Simulation summary

YAgSn (P63mc), r2SCAN structure; r2SCAN+SOC; ρλ along the a axis at constant λ: 69.0 ×10⁻¹⁶ Ω m²; (ρ₀λ)_c, constant mean free path: 147 ×10⁻¹⁶ Ω m²; ρλ product (constant mean free path, from the direction-averaged conductivity): 83.9 ×10⁻¹⁶ Ω m²
rhombohedral yttrium oxide fluoride, interstitial sodium atom, at the chemical-potential limit giving the lowest formation energy, Δμ(Na) = 0 eV (elemental reference); r2SCAN with HSE06 band edges (remark: a lower state may be missing; not checked against measurements); ΔE$_f$(q = +1) with the Fermi energy at the VBM: -3.13 eV; formation energy ΔE$_f$ with the Fermi level at the center of the bandgap: 0.19 eV
monoclinic (P21/c) ZrO2, clamped to the polar phase's (111) plane at -1% biaxial strain, in its own lowest orientation; DFT (LDA) (remark: not checked against measurements; the monoclinic phase is strongly distorted); total energy difference with respect to the Pca2_1 ferroelectric film: 39.5 meV per formula unit
bare W(110), reaction Ru(tmm)(CO)3 → Ru(tmm)(CO)3* (between the inhibitors; Ru(tmm)(CO)3 = tricarbonyl(trimethylenemethane)ruthenium) at a full inhibitor layer of butanal (bound by butanal → C4H7O* + ½ H2; 4.0 per nm²), less one molecule per cell,, 1.48 nm² cell, gas at 10 Pa; transition-state theory on r2SCAN+rVV10 (remark: not checked against measurements; from a constrained structure, not a true saddle; the inhibitors move aside, over an unknown barrier; the top may be a constrained point on the way into the layer; with estimated vibrations); log10 of the net rate per site in s⁻¹ at 150 °C, for this reaction in the absence of competing ones: -1.6; log10 of the net rate per site in s⁻¹ at 250 °C, for this reaction in the absence of competing ones: -2.0; log10 of the net rate per site in s⁻¹ at 350 °C, for this reaction in the absence of competing ones: -2.2
gas-phase dissociation HfCpBr2⁺ → HfCpBr + Br⁺; ωB97M-V//ωB97X-D3(BJ) (remark: not checked against measurements; a ground state's spin is unsure; spin-contaminated); reaction energy for dissociation at 0 K: 9.46 eV
gas-phase dissociative electron attachment e⁻ + Sc(OMe)2 → Sc(OMe)⁻ + OCH3; CCSD(T)//ωB97X-D3(BJ) (remark: not checked against measurements); thermodynamic threshold (T = 0 K): 4.35 eV
amorphous SiO$_2$ surface bearing 4.1 OH groups per nm², dimethylbis(methylcyclopentadienyl)hafnium adsorbed on a full inhibitor layer of bis(dimethylamino)dimethylsilane (bound by SiMe2(NMe2)2 + H* → SiC4H12N* + C2H7N; 2.1 per nm²), 1.45 nm² of surface per supercell; optB88-vdW//r2SCAN+rVV10 (remark: not checked against measurements; one patch of a glass that a learned potential made; the slab has a lower form); energy of molecular adsorption, with negative values meaning bound: -1.21 eV
zinc-blende Si$_{0.5}$Ge$_{0.5}$ (#216), interstitial hydrogen atom, ordered alloy, total magnetic moment 0 μB for q = +1 and 1 μB for q = 0, metastable configuration for q = 0; DD-r2SCAN (remark: one charge is never the lowest (negative U); such values missed their lab check); FWHM at 0 K of the luminescence from electron capture by a centre of charge +1: 0.08 eV; spectral width of the emission at T = 0 K (h⁺ capture, initial q = 0): 0.10 eV
cubic ruthenium monoaluminide (RuAl) (#221), silver incorporated on the aluminum sublattice, rich limits from the elemental reference phases or the onset of spontaneous vacancy formation, neglecting secondary compound phases; optB86b-vdW on r2SCAN geometries (remark: not checked against measurements); heat of solution of bulk silver at the Ru-rich limit: 2.02 eV; heat of solution of bulk silver at the Al-rich limit: 3.27 eV
bare Mo(110), adsorbed product of the step SiH2Cl* → SiH2* + Cl* (earlier: SiH2Cl2 dissociates at its bond to Cl), coverage 0.89 per nm²; r2SCAN on r2SCAN+rVV10 geometries (remark: the product may have lower forms); work function of the adsorbate-covered surface: 4.50 eV
CH$_3$CH(CH$_3$)NH_ads → CH$_3$CH(CH$_3$)N_ads + H_ads on aluminum-terminated theta-phase CuAl$_2$(001); harmonic transition-state theory on rev-vdW-DF2 (remark: this method missed its lab check on barriers); log10 of the forward rate coefficient in s⁻¹ at 200 °C: 2.2; log10 of the forward rate coefficient in s⁻¹ at 300 °C: 4.1; log10 of the forward rate coefficient in s⁻¹ at 400 °C: 5.5; log₁₀(k_−1/s⁻¹), reverse step, per site with θ = 1 for each reacting adsorbate, T = 300 °C: 1.1
the aqueous cleavage of the B-O bond of B(OH)2-OSi(OH)3 (a cluster model of borosilicate glass) by water, 3 further explicit waters, in pure water, associative path; DLPNO-CCSD(T)/CBS//B3LYP-D4 plus ωB97M-V/SMD solvation (remark: this method missed its lab check); relative Gibbs energy of the post-reaction complex (25 °C, separated reactants as zero): 16.4 kJ/mol